Q: What does HSE06 on r²SCAN geometries give for the single Shockley stacking fault (3,1) on (0001) in SiC (P63mc) (4H polytype, Zhdanov numbers counted towards the Si face, under 2% compressive biaxial strain in the plane)?
A: The −eΔφ across the fault, going toward the cation face (φ = electrostatic potential) is 0.001 eV.